HSE06 on r2SCAN geometries run on amorphous In-Ga-Zn oxide (In:Ga:Zn = 2:1:3), Zn atom (bonded to 5 O; to 4 O without the defect; 2.30 Å from the defect) at interstitial H (charge -1; as a hydroxyl; nearest metals Zn at 2.3 Å, Zn at 2.4 Å, Ga at 2.7 Å, Zn at 2.9 Å and Ga at 3.0 Å) (remark: such values missed their lab check; a learned potential made the glass; it may ionize in a larger cell; metals trap two of the electrons, and in HSE06 such forms are almost never as stable as charge +1) finished: ⁶⁷Zn quadrupolar coupling constant C_Q = -13.2 MHz
LAK on r2SCAN geometries run on non-crystalline In–Ga–Zn oxide with [In]:[Ga]:[Zn] = 3:1:1, O atom (bonded to 1 In and 2 Ga; 3.98 Å from the defect) at interstitial H (charge -1; as H on metal; nearest metals In at 1.7 Å, Ga at 2.4 Å, Ga at 2.9 Å, In at 2.9 Å and In at 3.2 Å) (remark: such values missed their lab check; a learned potential made the glass; usually not the lowest form at this charge) finished: C_Q (e²qQ/h) of ¹⁷O = 4.83 MHz
r2SCAN+rVV10 run on H/Ge(111) at 1 ML coverage (one H atop each surface Ge), band of the antisymmetric C-H stretch of CH3 bonded to Si (6 modes per cell) at the reacting site after the step Ge-H* + SiMe3(NMe2) → Ge-SiMe3* + HNMe2, cell area 1.2 nm² (remark: the product may have lower forms) finished: minimum harmonic wavenumber among the band's modes = 3086 1/cm, ν̃_harm of the band's highest-wavenumber component = 3110 1/cm
r2SCAN+rVV10 run on hydroxylated h-La2O3(0001) slab carrying 10.0 OH groups per nm², loss peak (mostly the O-H stretch of weakly hydrogen-bonded OH bonded to three La; the higher in wavenumber of 2 such) in the infrared difference spectrum (after less before, reacting groups only, field normal to the surface, 20 cm-1 line width) of the step O-HfCl3* + H2O → O-HfCl2(OH)* + HCl (earlier: HfCl4 binds at O-H and loses Cl as HCl), cell area 1.2 nm² (remark: not checked against measurements; one of several forms of this termination; the product may have lower forms) finished: I_IR lost per cell (one line of equal height) = 2.0 km/mol
RPBE at r2SCAN's lattice run on c-BN, pair made of a carbon dopant on a boron site and a carbon dopant on a boron site, C2v-symmetric defect, net charge 0 finished: average distance between the other carbon atom of the defect pair and 3 neighboring nitrogen atoms = 1.475 Å, mean separation of one of the defect's two carbon atoms from 3 neighbouring nitrogen atoms = 1.475 Å
TASK run on S on N's site near the interface of Si3N4 on the polar faces of GaN, 3.9 Å into the GaN from interface 1, the Ga face, (0001), of GaN against Si3N4 (remark: one site in one model; shallow levels aren't counted) finished: charge state stable throughout the band gap of GaN = 1 e
DFT (PBEsol) run on gold cluster (n = 4) on a bare RuO2(110) substrate, most favorable adsorption geometry found, cluster unreacted with the surface (remark: the same calculation in r2SCAN+rVV10 missed its lab check; the slab's magnetism may be an artefact) finished: cluster binding energy per atom vs. separated adatoms on the surface (positive = bound) = 0.97 eV, energy cost of splitting off one atom as an isolated adatom = 1.19 eV, formation energy per atom relative to the bulk metal = 0.88 eV, average binding energy per atom of the supported cluster, free-atom reference (positive = bound) = 2.85 eV, reaction energy for dissociation into adsorbed fragments of 2 and 2 atoms = 0.53 eV
r2SCAN on HSE06 geometries run on alpha-Al2O3, pair made of a zinc dopant on an aluminum site and an aluminum vacancy, charge -1, spin 3/2, about C1 symmetry, nucleus: Zn with 6 O at 1.93 to 2.18 Å, part of the defect, 4.69 Å from the atom with the most spin (remark: the ground state is unsure) finished: ⁶⁷Zn electric quadrupole coupling e²qQ/h = 20.4 MHz, Voronoi spin population of the atom = 0.061 electrons
r2SCAN meta-GGA run on amorphous ternary oxide containing indium and gallium in a mole ratio of 1 to 5, O atom (bonded to 3 Ga; 3.32 Å from the defect) at an O vacancy (charge 0; the missing O was bonded to 4 Ga; nearest metals Ga at 1.5 Å, Ga at 2.0 Å, Ga at 2.3 Å, Ga at 2.4 Å and Ga at 3.3 Å) (remark: not checked against measurements; a learned potential made the glass; with the core hole its sign may differ) finished: initial-state contribution to the O 1s binding energy shift from the average over O atoms in the defect-free film = -0.11 eV, initial-state contribution to the O 1s binding energy shift, referenced to the same atom with no defect present = -0.04 eV
DFT (PBEsol) run on β-Si3N4(0001) with 6.0 NH2 and 6.0 NH per nm², band of the scissor of NH2 bonded to Si (one mode per cell) at the reacting site after the step N-HfCl2(NH2)* + NH3 → N-HfCl(NH2)2* + HCl (earlier: HfCl4 binds at N-H and loses Cl as HCl, then NH3 replaces the grafted group's Cl with NH2, releasing HCl), 1.5 nm² cell (remark: not checked against measurements; the product may have lower forms; rough, from few k-points) finished: infrared intensity per cell, sum of the two in-plane polarizations = 17 km/mol
RPBE//rev-vdW-DF2 run on RhCl(CO)2* dissociation to Rh(CO)2* + Cl* on CH3/Rh(211) with 7.5 CH3 species/nm², surface cell area 1.07 nm² (remark: the barrier may be too high, as the path starts above the reactants' lowest state; the saddle has no imaginary mode on a rigid slab) finished: E_TS relative to the gas-phase reactant = 1.19 eV
LAK on r2SCAN geometries run on amorphous ternary oxide containing indium and zinc in a mole ratio of 1 to 3, Zn atom (bonded to 4 O; 3.61 Å from the defect) at interstitial H (charge -1; as a hydroxyl; nearest metals Zn at 2.3 Å, Zn at 2.4 Å, Zn at 2.4 Å, In at 2.7 Å and Zn at 2.8 Å) (remark: such values missed their lab check; a learned potential made the glass; it may ionize in a larger cell; metals trap two of the electrons, and in HSE06 such forms are almost never as stable as charge +1; includes a lasting rearrangement of the glass) finished: ⁶⁷Zn quadrupolar coupling constant C_Q = -16.8 MHz